r²SCAN gives tetragonal SrCu2O2(100) surface (space group I41/amd) (against: Si) an ionisation potential from a semi-local functional of 3.74 eV and an E_vac − E_CBM (semilocal DFT) of 1.62 eV.

r²SCAN gives monoclinic Sc2Si2O7(010) surface (space group P21/c) an ionisation potential from a semi-local functional of 8.04 eV and an E_vac − E_CBM (semilocal DFT) of 2.82 eV.

r²SCAN gives orthorhombic Mg2AsN3(110) surface (space group Cmc21) an ionisation potential from a semi-local functional of 5.86 eV and an E_vac − E_CBM (semilocal DFT) of 2.60 eV.

r²SCAN predicts that orthorhombic Cs2ZrO3(100) surface (space group Cmcm) has an ionisation potential from a semi-local functional of 3.31 eV and an E_vac − E_CBM (semilocal DFT) of -1.13 eV.

r2SCAN+rVV10 gives the (001) surface of Y2Hf2O5Se2 (space group I4/mmm) an ionisation potential from a semi-local functional of 6.28 eV and an E_vac − E_CBM (semilocal DFT) of 3.70 eV.

r²SCAN gives the (010) surface of gamma-Y2Si2O7 (space group P21/c) an ionisation potential from a semi-local functional of 7.24 eV and an E_vac − E_CBM (semilocal DFT) of 1.61 eV.